First-principles data

Q: What does r2SCAN+rVV10 give for KAuCl4 (potassium gold(III) chloride) (P2_1/c, #14)?
A: The elastic constant (C11) is 21.4 GPa, the elastic constant (C12) is 13.6 GPa, the elastic constant (C13) is 9.4 GPa, the elastic constant (C22) is 26.1 GPa, the elastic constant (C23) is 9.1 GPa and the elastic constant (C33) is 34.2 GPa.